Computed values

Compound; Space group; System; Theory; Result
Al; Fm-3m; (110) surface, 8.5 Å film; GGA-PBEsol; "average nearest-neighbor distance 2.797 Å; distance between the top and bottom atomic planes of the slab 6.989 Å; minimum interatomic distance 2.790 Å"
In4GaTe5; C2/m; (100) surface, 6.2 Å film; GGA-PBEsol; "average nearest-neighbor distance 2.889 Å; distance between the top and bottom atomic planes of the slab 5.256 Å; minimum interatomic distance 2.692 Å"
Ge4SSeTe2; Pm, monoclinic; freestanding sheet, 2 layers; rev-vdW-DF2; "average nearest-neighbor distance 2.608 Å; geometric thickness (center to center of the outermost atoms) 20.27 Å; average interlayer distance d 11.56 Å"
MnP-type ZrTe(100); -; 11.1 Å film; GGA-PBE; "average nearest-neighbor distance 2.918 Å; distance between the top and bottom atomic planes of the slab 10.61 Å; minimum interatomic distance 2.865 Å"
delta′-NbN(10-10); P63/mmc, hexagonal; 10.2 Å film; GGA-PBEsol; "average nearest-neighbor distance 2.152 Å; distance between the top and bottom atomic planes of the slab 9.015 Å; minimum interatomic distance 2.117 Å"
Cu3Se2; P-421m; (100) surface, 9.4 Å film; GGA-PBEsol; "average nearest-neighbor distance 2.338 Å; distance between the top and bottom atomic planes of the slab 9.132 Å; minimum interatomic distance 2.296 Å"
MnCuZn2(110); P4/mmm, tetragonal; 5.8 Å film; GGA-PBE; "average nearest-neighbor distance 2.582 Å; distance between the top and bottom atomic planes of the slab 3.902 Å; minimum interatomic distance 2.543 Å"
Rb3Bi(0001); P63/mmc, hexagonal; 17.4 Å film; GGA-PBE; "average nearest-neighbor distance 3.825 Å; distance between the top and bottom atomic planes of the slab 15.49 Å; minimum interatomic distance 3.774 Å"
chalcopyrite AgGaSe2(110); I-42d, tetragonal; 6.3 Å film; r²SCAN; "average nearest-neighbor distance 2.413 Å; distance between the top and bottom atomic planes of the slab 5.077 Å; minimum interatomic distance 2.301 Å"
MnP-type MoAs(001); Pnma, orthorhombic; 9.6 Å film; GGA-PBEsol; "average nearest-neighbor distance 2.517 Å; distance between the top and bottom atomic planes of the slab 8.709 Å; minimum interatomic distance 2.500 Å"
ZrO2(100); P42/nmc, tetragonal; 3.6 Å film; GGA-PBE; "average nearest-neighbor distance 1.987 Å; distance between the top and bottom atomic planes of the slab 1.884 Å; minimum interatomic distance 1.987 Å"
RuWN2; P3m1; (11-20) surface, 7.1 Å film; LDA; "average nearest-neighbor distance 1.965 Å; distance between the top and bottom atomic planes of the slab 5.892 Å; minimum interatomic distance 1.903 Å"
TiNbN2(11-20); P-6m2, hexagonal; 4.4 Å film; GGA-PBEsol; "average nearest-neighbor distance 2.026 Å; distance between the top and bottom atomic planes of the slab 2.775 Å; minimum interatomic distance 1.954 Å"
TiReSi; -; (10-10)-oriented slab, about 8 Å thick (on the ordered crystal's own axes), with Co for the outermost Re; GGA-PBEsol; "average nearest-neighbor distance 2.403 Å; geometric thickness (center to center of the outermost atoms) 6.005 Å; first-neighbor distance from a substitutional site to the film's host atoms 2.295 Å"
CoAl6(100); C2/m, monoclinic; 12.9 Å film; GGA-PBE; "average nearest-neighbor distance 2.512 Å; distance between the top and bottom atomic planes of the slab 12.56 Å; minimum interatomic distance 2.395 Å"
MnZnS2(110); P4/mmm, tetragonal; 9.8 Å film; LDA; "average nearest-neighbor distance 2.397 Å; distance between the top and bottom atomic planes of the slab 7.625 Å; minimum interatomic distance 2.382 Å"
Ti4NbN5; Immm; (001) surface, 15.0 Å film; GGA-PBEsol; "average nearest-neighbor distance 2.052 Å; distance between the top and bottom atomic planes of the slab 13.47 Å; minimum interatomic distance 1.943 Å"
CrMnP2S6; C2, monoclinic; freestanding sheet, 2 layers; rev-vdW-DF2; "average nearest-neighbor distance 2.149 Å; geometric thickness (center to center of the outermost atoms) 9.380 Å; average interlayer distance d 6.281 Å"
ordered Sc0.75In0.25N(010); C2/m, monoclinic; 4.8 Å film; GGA-PBEsol; "average nearest-neighbor distance 2.176 Å; distance between the top and bottom atomic planes of the slab 3.281 Å; minimum interatomic distance 2.076 Å"
Pt3Ag2(001); C2/m, monoclinic; 4.5 Å film; r²SCAN; "average nearest-neighbor distance 2.709 Å; distance between the top and bottom atomic planes of the slab 3.752 Å; minimum interatomic distance 2.671 Å"
Pt2GeSi; Pmn21; (100) surface, 9.1 Å film; GGA-PBE; "average nearest-neighbor distance 2.434 Å; distance between the top and bottom atomic planes of the slab 7.709 Å; minimum interatomic distance 2.354 Å"
Al2NP(11-20); R3m, rhombohedral; 5.2 Å film; GGA-PBEsol; "average nearest-neighbor distance 1.970 Å; distance between the top and bottom atomic planes of the slab 4.316 Å; minimum interatomic distance 1.810 Å"
In2Al3P3As2(11-20); R3m, rhombohedral; 8.1 Å film; GGA-PBEsol; "average nearest-neighbor distance 2.398 Å; distance between the top and bottom atomic planes of the slab 6.754 Å; minimum interatomic distance 2.318 Å"
MnP-type NiSi; Pnma; (001) surface, 14.1 Å film; GGA-PBE; "average nearest-neighbor distance 2.287 Å; distance between the top and bottom atomic planes of the slab 12.82 Å; minimum interatomic distance 2.266 Å"
Hf6C5; C2/m; (110) surface, 4.7 Å film; GGA-PBE; "average nearest-neighbor distance 2.158 Å; distance between the top and bottom atomic planes of the slab 3.646 Å; minimum interatomic distance 2.114 Å"
HgZnSeTe(11-20); R3m, rhombohedral; 8.8 Å film; GGA-PBE; "average nearest-neighbor distance 2.573 Å; distance between the top and bottom atomic planes of the slab 7.632 Å; minimum interatomic distance 2.452 Å"
AlN(11-20); -; 9.4 Å film; GGA-PBE; "average nearest-neighbor distance 1.857 Å; distance between the top and bottom atomic planes of the slab 7.832 Å; minimum interatomic distance 1.802 Å"
CuAl2-type CrSb2(101); I4/mcm, tetragonal; 8.6 Å film; GGA-PBE; "average nearest-neighbor distance 2.749 Å; distance between the top and bottom atomic planes of the slab 7.073 Å; minimum interatomic distance 2.717 Å"
Mo6C5(110); C2/m, monoclinic; 4.4 Å film; GGA-PBE; "average nearest-neighbor distance 2.026 Å; distance between the top and bottom atomic planes of the slab 3.176 Å; minimum interatomic distance 1.969 Å"
ordered Ni2Ge0.5Si0.5(100); Pmn21, orthorhombic; 7.5 Å film; GGA-PBEsol; "average nearest-neighbor distance 2.338 Å; distance between the top and bottom atomic planes of the slab 6.192 Å; minimum interatomic distance 2.274 Å"
ordered WS1.5Se0.5; Pmn21, orthorhombic; freestanding sheet, 2 layers; PBE+D3(BJ); "average nearest-neighbor distance 2.428 Å; geometric thickness (center to center of the outermost atoms) 9.500 Å; average interlayer distance d 6.191 Å"
ZnTe; -; (110)-oriented slab, about 9 Å thick, with S for the outermost Te; GGA-PBE; "average nearest-neighbor distance 2.427 Å; geometric thickness (center to center of the outermost atoms) 6.049 Å; first-neighbor distance from a substitutional site to the film's host atoms 2.325 Å"